Simulation summary

SCAN+rVV10 gives Hf₆Bi₂P (P-62m, no. 189) (on the lattice of Ti6Bi2P) a DOS within ~0.2 eV of E_F of 0.569 states/eV per atom.